Formula	Theory	Result
O on Co/Co/Ni(111) (ε = -2%)	r2SCAN (our DFT code, free layers: 2, k points: 12, layers: 4)	O adatom adsorption energy (1/4 ML) -2.70 eV; differential O adsorption energy from 1/4 to 1/2 ML -1.56 eV
O_ads on Cu(111) covered with one monolayer of Co (strain = +3%)	RPA (VASP)	O adatom adsorption energy (1/4 ML) -2.46 eV
O-covered Pt(111) under a strain of +0.5%	the mean of r2SCAN and BEEF-vdW	O adatom adsorption energy (1/4 ML) -1.11 eV; differential O adsorption energy from 1/4 to 1/2 ML -0.6 eV; O adsorption energy (θ = 1/2 → 1 ML) 0.51 eV; ΔWF at 1/4 ML coverage 0.13 eV; ω⊥ of adsorbed O at θ = 1/4 ML 457 cm^-1; energy to exchange the top two layers with adsorbed oxygen 0.00 eV/atom
O adsorbed on monolayer Tc on Co/Ru(0001)	the mean of r2SCAN and BEEF-vdW	O adatom adsorption energy (1/4 ML) -3.76 eV; differential O adsorption energy from 1/4 to 1/2 ML -3.44 eV; O adsorption energy (θ = 1/2 → 1 ML) -3.01 eV; ΔWF at 1/4 ML coverage 0.15 eV; ω⊥ of adsorbed O at θ = 1/4 ML 509 cm^-1; energy to exchange the top two layers with adsorbed oxygen 0.12 eV/atom
chemisorbed oxygen on Tc(0001)	the mean of r2SCAN and BEEF-vdW	O adatom adsorption energy (1/4 ML) -3.60 eV; differential O adsorption energy from 1/4 to 1/2 ML -3.36 eV; O adsorption energy (θ = 1/2 → 1 ML) -2.78 eV; ΔWF at 1/4 ML coverage 0.33 eV; ω⊥ of adsorbed O at θ = 1/4 ML 506 cm^-1; energy to exchange the top two layers with adsorbed oxygen 0.00 eV/atom
oxygen on a monolayer of Ti on Tc(0001) at +4% strain	the mean of r2SCAN and BEEF-vdW	O adatom adsorption energy (1/4 ML) -6.61 eV; energy to exchange the top two layers with adsorbed oxygen 0.78 eV/atom
oxygen on a monolayer of Al on Pt(111)	r2SCAN (VASP, cutoff ev: 600, free layers: 3, k points: 16, layers: 6, spin orbit: False)	O adatom adsorption energy (1/4 ML) -4.90 eV; ω⊥ of adsorbed O at θ = 1/4 ML 457 cm^-1
O/Mo(1 ML)/Au(111)	BEEF-vdW (VASP, free layers: 2, k points: 12, layers: 4)	O adatom adsorption energy (1/4 ML) -4.58 eV; differential O adsorption energy from 1/4 to 1/2 ML -4.46 eV
O-covered Al(111) under a strain of -4.5%	PET-MAD (a learned potential)	O adatom adsorption energy (1/4 ML) -5.35 eV; differential O adsorption energy from 1/4 to 1/2 ML -5.36 eV; O adsorption energy (θ = 1/2 → 1 ML) -5.56 eV; ω⊥ of adsorbed O at θ = 1/4 ML 443 cm^-1
oxygen on Ag(111) at +5% strain	BEEF-vdW (VASP)	O adatom adsorption energy (1/4 ML) -0.33 eV; differential O adsorption energy from 1/4 to 1/2 ML 0.44 eV
O adsorbed on monolayer Pd on Os/Ru(0001)	PET-MAD (a learned potential)	O adatom adsorption energy (1/4 ML) -1.83 eV; differential O adsorption energy from 1/4 to 1/2 ML -1.05 eV; O adsorption energy (θ = 1/2 → 1 ML) 0.22 eV; ω⊥ of adsorbed O at θ = 1/4 ML 461 cm^-1
oxygen adsorbed on Os(0001) with a subsurface Ir layer	the mean of r2SCAN and BEEF-vdW	O adatom adsorption energy (1/4 ML) -2.59 eV; ΔWF at 1/4 ML coverage -0.04 eV; energy to exchange the top two layers with adsorbed oxygen 0.044 eV/atom